First-principles data

Within r²SCAN, Ni3Sb (space group I4/mmm) is found to have a calculated density of 9.82 g/cm^3, a formation energy with respect to competing phases of 20 meV atom⁻¹, an E_coh of 4.23 eV per atom and a total density of states (TDOS) at E_F of 0.36 per eV per atom.

Zn2CdMg2S5 (space group #5) was studied in r²SCAN, where its formation enthalpy equals -1.2 eV per atom.

Mo2V2O11 (space group #2) was studied in r2SCAN+rVV10, where its mean atomic volume equals 13 Å³ per atom.

Within r2SCAN+rVV10, rock-salt titanium(III) nitride is found to have a magnetic moment of 0.0 μB/atom.

Cs3KSO4Te (space group #26) was studied in HSE06, where its magnetic moment equals 0.0 μB/atom.

Within HSE06+D3, CdHgO2 (space group #12) is found to have a magnetic moment of 0.0 μB/atom.

Within r²SCAN, Ni2Zn3Si (space group Fd-3m) is found to have a calculated density of 7.64 g/cm^3, a formation energy with respect to competing phases of -22 meV atom⁻¹, an E_coh of 3.38 eV per atom and a total density of states (TDOS) at E_F of 0.28 per eV per atom.

Ta7BiSr12O32 (space group #1) was studied in HSE06, where its calculated smallest direct gap equals 3.91 eV, its calculated E_g^SOC equals 3.91 eV, its calculated density equals 6.23 g/cm^3 and its formation energy with respect to competing phases equals 48 meV atom⁻¹.

Pt3Zr2KAs3 (space group #156) was studied in r²SCAN, where its magnetic moment equals 0.0 μB/atom.

Within r2SCAN+rVV10, Si2BC2P (space group #36) is found to have a calculated E_g of 1.9 eV.

WTa11La6CsO40 (space group #2) was studied in r²SCAN, where its shear elastic modulus equals 27 GPa and its elastic modulus equals 65 GPa.

Sn2Te2Se (space group #12) was studied in r2SCAN+rVV10, where its mean atomic volume equals 30 Å³ per atom.

Ca3Sr2Si2N6 (space group #15) was studied in r²SCAN, where its incompressibility equals 100 GPa.

silicon(IV) selenide (space group #14) was studied in r2SCAN+D4, where its shear elastic modulus equals 9 GPa and its elastic modulus equals 22 GPa.

Within r²SCAN, SnInScBa2O3 (space group #129) is found to have a mean atomic volume of 21 Å³ per atom.

A (103)-oriented surface of Ga2Fe3 (space group #139) was studied in r²SCAN, where its work function Φ equals 4.2 eV.

Fe4CaB4 (space group #86) was studied in r²SCAN, where its maximum local moment m_max equals 1.82 μB, its saturation magnetization equals 0.00 T, its abs((N_↑ − N_↓)/(N_↑ + N_↓)) at E_F equals 0.00 % and its ferromagnetic stabilization energy relative to the lowest competing magnetic order equals -99 meV per magnetic atom.

A (310)-oriented surface of WV (space group #221) was studied in PBEsol, where its work function Φ equals 4.0 eV.

Rh2Mg3F12 (space group #113) was studied in r²SCAN, where its mean atomic volume equals 12 Å³ per atom.

Within r²SCAN, Cu2CaO4 (space group #131) is found to have a shear elastic modulus of 39 GPa and an elastic modulus of 100 GPa.

Within r²SCAN, the (201) surface of V2CuGa4 (space group P4/mbm) is found to have a specific surface energy of 1.6 J m⁻².

Within r²SCAN, MgCaLiSiN3 (space group #12) is found to have a magnetic moment of 0.0 μB/atom.

In the lab, LiF (Fm-3m) shows a cohesive energy of 4.35 eV per atom (single crystal). In the lab, LiF (phase not stated) shows a density of 2.64 g/cm³ (single crystal, 4 K). Within r²SCAN, lithium fluoride (space group #62) is found to have a calculated density of 2.46 g/cm^3, a formation energy with respect to competing phases of 93 meV atom⁻¹ and an E_coh of 4.31 eV per atom.

A (01-18)-oriented surface of Zr3YN4 (space group #166) was studied in r²SCAN, where its work function Φ equals 1.9 eV.